LAK on r2SCAN geometries gives an In atom (neighbours O at 2.14, 2.14, 2.16, 2.18 and 2.24 Å; nearest metal Zn at 3.08 Å; 2.29 Å from the defect) at an O vacancy (charge +1; the missing O was bonded to 2 In, 1 Ga and 1 Zn; nearest metals Ga at 1.9 Å, Zn at 2.0 Å, In at 2.2 Å, In at 2.3 Å and Ga at 3.7 Å) in amorphous InGaZnO4 quenched at 270 K/ps (remark: not checked against measurements; a learned potential made the glass; it may ionize in a larger cell; the isotropic part lacks core polarization; this form is never the stable one in HSE06) an a_iso(¹¹⁵In) of 744 MHz, a ¹¹⁵In hyperfine coupling tensor principal component (smallest in magnitude) of 731 MHz, an intermediate-magnitude principal value of the ¹¹⁵In hyperfine tensor of 733 MHz and a ¹¹⁵In HFCC (largest-magnitude principal component) of 769 MHz.

a collision-limit estimate on PBE0-D3(BJ) predicts that the gas-phase reaction BMe2(CH2tBu) → BMe2 + CH2tBu (remark: not checked against measurements) has an upper limit of log10 k∞ (k∞ in s⁻¹) at 200 °C of -23.6, an upper limit of log10 k∞ (k∞ in s⁻¹) at 300 °C of -15.9 and an upper limit of log10 k∞ (k∞ in s⁻¹) at 400 °C of -10.5.

r2SCAN+rVV10//rev-vdW-DF2 predicts that scission of surface-bound Al(C2H5)2Cl into surface-bound Al(C2H5)Cl and C2H5 on the Al termination of θ-CuAl2(001) (remark: the same calculation in rev-vdW-DF2 missed its lab check) has a transition-state energy relative to the adsorbed reactant of 0.27 eV and an energy of the activated complex relative to the reactant in the gas phase of -1.32 eV.

ωB97M-V//ωB97X-D3(BJ) gives the gas-phase dissociative ionization e⁻ + TiCp(NH2)2 → TiCp(NH2) + NH2⁺ + 2 e⁻ (remark: not checked against measurements) a thermochemical threshold E_th(0 K) of 14.96 eV.